DFT results

α-caesium lead bromide
functional: PET-MAD-S 1.6+D3(BJ) (machine-learned potential)
ΔEf: -1.65 eV/atom

Hf2Si4TiV in Pmm2
functional: DFT (PBEsol)
ΔEf: -0.47 eV/atom

Fe3NiP4 in Cm
functional: DFT (PBE)
ΔEf: -0.36 eV/atom

C2NiO6Zn in R-3
functional: vdW-DF-cx
remark: doubtful: it includes the strain energy of another functional's geometry
ΔEf: -1.49 eV/atom